| Compound | Space group | System | Theory | Remark | Result |
|---|---|---|---|---|---|
| gaseous AlH(OH) | - | name: hydrido(hydroxo)aluminium | ωB97X-D3(BJ) | - | harmonic normal-mode frequency no. 1 of 6 counted from the lowest 432 cm^-1; harmonic normal-mode frequency no. 2 of 6 counted from the lowest 539 cm^-1; harmonic normal-mode frequency no. 3 of 6 counted from the lowest 656 cm^-1; harmonic normal-mode frequency no. 4 of 6 counted from the lowest 833 cm^-1; harmonic normal-mode frequency no. 5 of 6 counted from the lowest 1840 cm^-1; harmonic normal-mode frequency no. 6 of 6 counted from the lowest 3961 cm^-1 |
| 4H-SiC(0001) slab with every top-layer silicon atom terminated by one OH group | - | reaction O-H* + RuO4 → O-RuO3(OH)*, slab cell with a surface area of 0.98 nm² | optB88-vdW//r2SCAN+rVV10 | r2SCAN+rVV10 missed its lab check on barriers; a higher saddle may lie on the way; an electron probably moves on adsorption; on the hexagonally stacked one of this polytype's two terraces; the path was followed in a higher electronic state | surface reaction barrier starting from the adsorbed state 1.42 eV |
| clean p(2×2)-reconstructed Ge(100) surface with asymmetric (buckled) dimers after uptake of 1.6 F atoms/nm² | - | A = 1.28 nm² per surface cell | r2SCAN+rVV10 | - | Q_Bader (mean, before modification) of surface Ge that ends up bonded to 1 added F 0.07 e; mean atoms-in-molecules (AIM) Bader charge after the modification for surface Ge having 1 added F in its coordination shell 0.67 e; average initial length of the Ge–Ge back bonds left unbroken by the modification, for surface Ge atoms that bond to 1 added F 2.500 Å; average length of the unbroken Ge–Ge back bonds after surface modification, for surface Ge atoms with 1 added F attached 2.482 Å |
| O_i defect in amorphous In-Zn oxide, cation ratio In:Zn = 1:1 | - | at a site where it rests at charge 0 as a peroxide ion, with O bonded to Zn at 1.94 Å, In at 2.22 Å, Zn at 2.38 Å, and O bonded to Zn at 1.95 Å, In at 2.28 Å, Zn at 2.47 Å | HISS | a learned potential made the glass; not checked against measurements, and a related check on crystals missed; a single hole may be bound too weakly; one site in one model | (0/−1) thermodynamic transition level below the conduction band edge 0.36 eV; (−1/−2) thermodynamic transition level below the conduction band edge 1.53 eV; (0/−1) thermodynamic transition level above the valence band edge 2.53 eV; (−1/−2) thermodynamic transition level above the valence band edge 1.36 eV |
| bare Mo(110) slab | - | Mo(CO)6 adsorbed on a full inhibitor layer of 1,3-dimethylimidazol-2-ylidene (bound by IMe → C5H7N2* + ½ H2; 2.6 per nm²), slab cell with a surface area of 1.54 nm² | rev-vdW-DF2//r2SCAN+rVV10 | not checked against measurements; the adsorbed precursor has a lower state, perhaps behind a barrier | energy of molecular adsorption, with negative values meaning bound -0.46 eV |
| reaction SiN(CH3)2* + H* → HN(CH3)2* + Si* on Si/Ti-terminated C54-TiSi2(131) (axes a < b < c) | - | - | rev-vdW-DF2 | not checked against measurements | reaction energy relative to isolated adsorbed species, without coadsorbate interactions -0.16 eV |
| a-Si₃N₄ with 4.3 NH₂/nm² and 4.3 NH/nm² | - | reaction N-H* + Ru(PhEt)(Et-chd) → N-Ru(PhEt)(Et-chd·H)* (Ru(PhEt)(Et-chd) = (1-ethyl-1,4-cyclohexadiene)(ethylbenzene)ruthenium), in-plane cell area 1.16 nm², pressure of the gas 10 Pa | transition-state theory on rev-vdW-DF2//r2SCAN+rVV10 | this method missed its lab check on sticking probabilities; a lower path may exist; crowded by its periodic images; its edge-sharing tetrahedra may be unusually reactive; one patch of a glass that a learned potential made; the slab has a lower form; with estimated vibrations | common logarithm of the forward reaction rate coefficient (per second, from the adsorbed state) at 250 °C -3.6 |
| Si₂N₂O | #36 | Sb substituting for Si, charge 0, spin 1/2, about C1 symmetry, nucleus: Si with 1 O at 1.63 Å and 3 N at 1.69 to 1.72 Å, 3.07 Å from the atom with the most spin | HSE | the isotropic part lacks core polarization | A_iso(²⁹Si) 8.31 MHz; ²⁹Si anisotropic hyperfine parameter b (with A∥ = a + 2b) -0.81 MHz |
| InGaZnO₄ glass | - | reaction Ga-O + H2 → Ga-H + H-O of one molecule with one Ga-O bond, at one 1.89 Å bond picked for a low transition state, with the attacked Ga bonded to 5 O, and the leaving O to 2 Ga and 1 Zn at angles of 96° and 149° to the bond, before the molecule comes | r2SCAN+rVV10 | a learned potential made the glass | Bader atomic charge Q of the attacked gallium centre 1.93 e; leaving O Bader charge -1.28 e |
| the gas-phase dissociation SiHFClBr → SiFClBr + H | - | - | B2GP-PLYP-D3(BJ)//ωB97X-D3(BJ) | not checked against measurements | bond dissociation energy at 0 K 3.86 eV |
| greenockite (CdS) | - | interstitial Co, μi = μi(pure element) for every species | r2SCAN+rVV10 with HSE06 band edges | a lower state may be missing; not checked against measurements | formation energy with the Fermi level at midgap 1.27 eV; favored charge state for the Fermi level at the gap center 1 e |
| reaction Ru(chd)(CO)3* → Ru(CO)3* + chd* on Ru(0001) precovered with 7.5 H per nm² | - | 1.59 nm² cell, chd: 1,3-cyclohexadiene | RPBE//rev-vdW-DF2 | DFT didn't follow the whole path; the clean surface's value is doubtful | coverage-induced shift of the transition-state energy from its clean-surface value, both relative to the gas phase 0.10 eV |
| diamond cubic Si | #227 | complex of a substitutional Zn impurity and interstitial Cu, charge -1, atom: Si with 3 Si at 2.34 to 2.36 Å, 1 Zn at 2.43 Å and 1 Cu at 2.57 Å, 2.4 Å from the defect | HSE06 ΔSCF on r2SCAN geometries | such values missed their lab check; one k-point can split like atoms by about 0.3 eV; the frozen core may make Si's shifts 10 to 20% too large | Si 2p binding energy shift with respect to the pristine bulk -0.78 eV |
| wurtzite GaN containing 25 at.% antimony relative to total cations | - | zero stress, one Ga₃₆Sb₁₂N₄₈ special quasirandom structure (SQS), single-domain | r2SCAN+rVV10 | not checked against measurements | e31 0.37 C/m2; e15 -0.33 C/m2; substrate-clamped piezoelectric coefficient (e31,f) 0.48 C/m2 |
| P-O cleavage in PO(OH)₂-OPO(OH)₂ (cluster model of PSG, etchant: HF₂⁻, solvent: water) | - | 3 additional explicit H₂O, etchant at 1 mol L⁻¹, associative reaction path | ωB97M-V/SMD//B3LYP-D4 | this method missed its lab check | relative electronic energy of the product complex (separated reactants set to zero) -143.9 kJ/mol |
| ScF3(100) at its fivefold site | - | reaction Sc(Me2amd)* + 2 F* → Sc vacancy + ScF2(Me2amd)(g) (Me2amd = N,N'-dimethylacetamidinate) at a top Sc atom (originally bonded to 5 F), 1.62 nm² cell | RPBE//r2SCAN+rVV10 | not checked against measurements; the vacancy's form may be peculiar to r2SCAN+rVV10 | energy to desorb the etch product 4.04 eV |